First-principles data

crystal; space group; system; functional; result
CsAu; Pm-3m; on the lattice of RbAu; DFT (PBE); "average nearest-neighbor distance 3.632 Å; Cs-site bond length averaged over the 8 nearest neighbours 3.632 Å"
AlB3N2P2; P3m1; (0001) plane strained biaxially by +2.4%, remaining dimensions unchanged; r2SCAN+D3(BJ); "average nearest-neighbor distance 1.861 Å; shortest center-to-vertex distance in the P coordination polyhedron 2.012 Å; maximum distance from P to its first-shell neighbors 2.039 Å"
La2CrMnS6; Fm-3m; on the lattice of La2TiMnS6; DFT (PBEsol); "average nearest-neighbor distance 2.486 Å; Cr-site bond length averaged over the 6 nearest neighbours 2.303 Å"
HfSi3O8; C2; ε = +1.6% along [001], all other strain components zero; DFT (PBE); "average nearest-neighbor distance 1.653 Å; shortest center-to-vertex distance in the Hf coordination polyhedron 1.934 Å; maximum distance from Hf to its first-shell neighbors 1.943 Å"
AlNbSb2Cl2; P2/m; fixed AlNbAs2Cl2 cell; PBE+D3(BJ); "average nearest-neighbor distance 2.550 Å; Sb-site bond length averaged over the 3 nearest neighbours 2.749 Å"
GeTi3O8; P-4m2; fixed HfTi3O8 cell; DFT (PBE); "average nearest-neighbor distance 1.970 Å; Ge-site bond length averaged over the 6 nearest neighbours 1.962 Å"
AgCuAl2; R3m; +2% biaxial strain in the (11-20) plane, other dimensions held; DFT (PBE); "average nearest-neighbor distance 2.695 Å; shortest center-to-vertex distance in the Cu coordination polyhedron 2.576 Å; maximum distance from Cu to its first-shell neighbors 2.929 Å"
ZnS; P6_3mc; fixed ZnSe cell; DFT (PBE); "average nearest-neighbor distance 2.480 Å; S-site bond length averaged over the 4 nearest neighbours 2.485 Å"
WSO6; -; ultrathin sheet; DFT (PBEsol); "average nearest-neighbor distance 1.644 Å; thickness d from the bottommost to the topmost atom 7.944 Å; unit-cell edge length a 3.106 Å; cell parameter along the b axis 3.937 Å; S-site bond length averaged over the 5 nearest neighbours 1.922 Å"
Cs2Sc2SO3; R-3m; fixed Cs2Al2SO3 cell; DFT (PBE); "average nearest-neighbor distance 2.265 Å; Sc-site bond length averaged over the 3 nearest neighbours 1.794 Å"
MgZn3Te4; I-42m; +1.6% uniaxial strain along [110], other dimensions held; DFT (PBEsol); "average nearest-neighbor distance 2.660 Å; shortest center-to-vertex distance in the Te coordination polyhedron 2.638 Å; maximum distance from Te to its first-shell neighbors 2.788 Å"
CdF2; -; ultrathin sheet, uniaxially strained by +3.2% along a shortest lattice vector, transverse dimensions unchanged; DFT (PBE); "average nearest-neighbor distance 2.264 Å; thickness d from the bottommost to the topmost atom 1.929 Å; shortest center-to-vertex distance in the F coordination polyhedron 2.264 Å; maximum distance from F to its first-shell neighbors 2.304 Å"
YFe2; P6_3/mmc; (0001) plane strained biaxially by +2.25%, remaining dimensions unchanged; DFT (PBEsol); "average nearest-neighbor distance 2.675 Å; shortest center-to-vertex distance in the Y coordination polyhedron 2.973 Å; maximum distance from Y to its first-shell neighbors 3.151 Å"
W2MoO9; Cmmm; (010) plane strained biaxially by -4.5%, remaining dimensions unchanged; DFT (PBEsol); "average nearest-neighbor distance 1.843 Å; shortest center-to-vertex distance in the O coordination polyhedron 1.816 Å; maximum distance from O to its first-shell neighbors 1.895 Å"
Ge3Si3N8; R3; (0001) plane strained biaxially by +2.25%, remaining dimensions unchanged; DFT (PBE); "average nearest-neighbor distance 1.798 Å; shortest center-to-vertex distance in the Ge coordination polyhedron 1.853 Å; maximum distance from Ge to its first-shell neighbors 1.900 Å"
Li2Co3NbO8; R-3m; ε = -3% along [1-100], all other strain components zero; DFT (PBE); "average nearest-neighbor distance 1.903 Å; shortest center-to-vertex distance in the Co coordination polyhedron 1.906 Å; maximum distance from Co to its first-shell neighbors 1.944 Å"